DFT results

formula  space group  theory  result
Co3Ni2  P-3m1  EAM (force field)  volume 11.1 Å³/atom
MgLa2CrO6  R-3  r²SCAN+SOC  net moment 0.20 μB/atom